The (110) surface of MgSc2Hf [P4/mmm] (4.5 Å film) was studied in DFT-r2SCAN, where its mean distance to the nearest neighbour equals 2.959 Å, its distance between the film's outermost nuclei equals 2.210 Å and its shortest distance between two atoms equals 2.921 Å.

Within DFT-r2SCAN, CaLa4Zn5(110) [P4/mmm] (10.4 Å thick) is found to have a mean distance to the nearest neighbour of 3.119 Å, a distance between the film's outermost nuclei of 8.079 Å and a shortest distance between two atoms of 3.073 Å.

Within DFT-HSE06, the (11-20) surface of MgSnCoF6 [P312] (8.0 Å film) is found to have a mean distance to the nearest neighbour of 2.000 Å, a distance between the film's outermost nuclei of 7.216 Å and a shortest distance between two atoms of 1.928 Å.

The (101) surface of rutile VO2 [P42/mnm] (4.8 Å film) was studied in DFT-r2SCAN, where its mean distance to the nearest neighbour equals 1.769 Å, its distance between the film's outermost nuclei equals 3.800 Å and its shortest distance between two atoms equals 1.764 Å.

TiMo(100) [Pmmn] (6.6 Å thick) was studied in DFT-r2SCAN, where its mean distance to the nearest neighbour equals 2.617 Å, its distance between the film's outermost nuclei equals 4.693 Å and its shortest distance between two atoms equals 2.530 Å.

Within DFT-PBEsol, RbSb2(110) [C2/m] (8.0 Å thick) is found to have a mean distance to the nearest neighbour of 3.083 Å, a distance between the film's outermost nuclei of 7.720 Å and a shortest distance between two atoms of 2.716 Å.

Mn2ZnO6(10-10) [P-31m] (12.4 Å thick) was studied in DFT-PBEsol, where its mean distance to the nearest neighbour equals 1.764 Å, its distance between the film's outermost nuclei equals 12.55 Å and its shortest distance between two atoms equals 1.576 Å.

Cs2CaClI3(100) [Immm] (10.7 Å thick) was studied in DFT-HSE06, where its mean distance to the nearest neighbour equals 3.205 Å, its distance between the film's outermost nuclei equals 8.777 Å and its shortest distance between two atoms equals 2.622 Å.

Within DFT-HSE06, InAlAsSb(100) [Pmn21] (19.5 Å thick) is found to have a mean distance to the nearest neighbour of 2.545 Å, a distance between the film's outermost nuclei of 17.88 Å and a shortest distance between two atoms of 2.399 Å.

The (001) face of Ag4SiO4 (silver orthosilicate) [P42/n] (7.0 Å thick) was studied in DFT-HSE06, where its mean distance to the nearest neighbour equals 1.858 Å, its distance between the film's outermost nuclei equals 6.680 Å and its shortest distance between two atoms equals 1.616 Å.

Within DFT-r2SCAN, ordered Mg0.75Zn0.25Ga(100) [Immm] (6.0 Å thick) is found to have a mean distance to the nearest neighbour of 2.658 Å, a distance between the film's outermost nuclei of 4.848 Å and a shortest distance between two atoms of 2.573 Å.

Within DFT-r2SCAN, Nb2WRuO8(010) [Cmmm] (10.3 Å thick) is found to have a mean distance to the nearest neighbour of 1.933 Å, a distance between the film's outermost nuclei of 9.492 Å and a shortest distance between two atoms of 1.829 Å.

Within DFT-PBEsol, a (110) film of Zr2NbIn (ca. 12 Å thick, outermost indium exchanged for lead) is found to have a mean distance to the nearest neighbour of 2.901 Å, a height between the outermost atoms of 10.78 Å and a distance from a replaced site to the nearest atom of the rest of the film of 3.078 Å.

Ni3Ti-type ZrPd3(0001) (11.5 Å thick) was studied in DFT-r2SCAN, where its mean distance to the nearest neighbour equals 2.761 Å, its distance between the film's outermost nuclei equals 9.201 Å and its shortest distance between two atoms equals 2.749 Å.

The (10-10) surface of BaIrGa2 [P63/mmc] (11.1 Å film) was studied in DFT-r2SCAN, where its mean distance to the nearest neighbour equals 2.702 Å, its distance between the film's outermost nuclei equals 9.882 Å and its shortest distance between two atoms equals 2.462 Å.

Within DFT-r2SCAN, RhPd5(101) [P4/mmm] (10.6 Å thick) is found to have a mean distance to the nearest neighbour of 2.670 Å, a distance between the film's outermost nuclei of 9.729 Å and a shortest distance between two atoms of 2.628 Å.

ZrTi4Ir(010) [C2/m] (9.0 Å thick) was studied in DFT-r2SCAN, where its mean distance to the nearest neighbour equals 2.597 Å, its distance between the film's outermost nuclei equals 6.984 Å and its shortest distance between two atoms equals 2.523 Å.

Within DFT-PBEsol, Ca3Mg2Ga4(110) [C2/m] (12.4 Å thick) is found to have a mean distance to the nearest neighbour of 2.788 Å, a distance between the film's outermost nuclei of 11.16 Å and a shortest distance between two atoms of 2.535 Å.

Hf2CrRh(110) [P4/mmm] (4.5 Å thick) was studied in DFT-r2SCAN, where its mean distance to the nearest neighbour equals 2.669 Å, its distance between the film's outermost nuclei equals 2.353 Å and its shortest distance between two atoms equals 2.657 Å.

Nb2Rh(101) [I4/mcm] (4.0 Å thick) was studied in DFT-r2SCAN, where its mean distance to the nearest neighbour equals 2.502 Å, its distance between the film's outermost nuclei equals 2.028 Å and its shortest distance between two atoms equals 2.458 Å.

A (110) film of HfZrCSi (film thickness ~12 Å, plane indexed on the ordered lattice, Ge replacing the outermost Si atoms) was studied in DFT-PBEsol, where its mean distance to the nearest neighbour equals 2.403 Å, its height between the outermost atoms equals 11.17 Å and its distance from a replaced site to the nearest atom of the rest of the film equals 2.569 Å.

WPt5(10-10) [R32] (4.2 Å thick) was studied in DFT-PBEsol, where its mean distance to the nearest neighbour equals 2.492 Å, its distance between the film's outermost nuclei equals 3.055 Å and its shortest distance between two atoms equals 2.397 Å.

Within DFT-PBEsol, ordered InTe0.5S0.5(110) [Pmn21] (6.3 Å thick) is found to have a mean distance to the nearest neighbour of 2.610 Å, a distance between the film's outermost nuclei of 3.714 Å and a shortest distance between two atoms of 2.530 Å.

The (110) surface of NbCo2Cu [Fm-3m] (8.2 Å film) was studied in DFT-r2SCAN, where its mean distance to the nearest neighbour equals 2.435 Å, its distance between the film's outermost nuclei equals 6.578 Å and its shortest distance between two atoms equals 2.418 Å.

The (100) surface of Ga3NAsSb [Imm2] (3.7 Å film) was studied in DFT-r2SCAN, where its mean distance to the nearest neighbour equals 2.179 Å, its distance between the film's outermost nuclei equals 4.000 Å and its shortest distance between two atoms equals 1.842 Å.

V4CrMn(110) [P4/mmm] (8.1 Å thick) was studied in DFT-r2SCAN, where its mean distance to the nearest neighbour equals 2.397 Å, its distance between the film's outermost nuclei equals 6.027 Å and its shortest distance between two atoms equals 2.338 Å.

The (001) face of MgB4 (magnesium tetraboride) [Pnma] (14.8 Å thick) was studied in DFT-r2SCAN, where its mean distance to the nearest neighbour equals 1.821 Å, its distance between the film's outermost nuclei equals 13.35 Å and its shortest distance between two atoms equals 1.624 Å.

A (10-10) film of Hf2Si (dihafnium silicide) (ca. 12 Å thick, outermost hafnium exchanged for zirconium) was studied in DFT-PBEsol, where its mean distance to the nearest neighbour equals 2.696 Å, its height between the outermost atoms equals 10.92 Å and its distance from a replaced site to the nearest atom of the rest of the film equals 2.738 Å.

A (010) film of Ni3AsS (film thickness ~13 Å, plane indexed on the ordered lattice, O replacing the outermost S atoms) was studied in DFT-PBEsol, where its mean distance to the nearest neighbour equals 2.104 Å, its height between the outermost atoms equals 10.97 Å and its distance from a replaced site to the nearest atom of the rest of the film equals 1.866 Å.

Within DFT-r2SCAN, Ta3Mo8(110) [C2/m] (8.3 Å thick) is found to have a mean distance to the nearest neighbour of 2.593 Å, a distance between the film's outermost nuclei of 7.407 Å and a shortest distance between two atoms of 2.453 Å.

The (100) surface of MgZr2Sn [I4/mmm] (6.5 Å film) was studied in DFT-r2SCAN, where its mean distance to the nearest neighbour equals 3.059 Å, its distance between the film's outermost nuclei equals 4.489 Å and its shortest distance between two atoms equals 3.029 Å.

ScIn3S6(010) [P21/m] (5.7 Å thick) was studied in DFT-HSE06, where its mean distance to the nearest neighbour equals 2.479 Å, its distance between the film's outermost nuclei equals 6.642 Å and its shortest distance between two atoms equals 2.358 Å.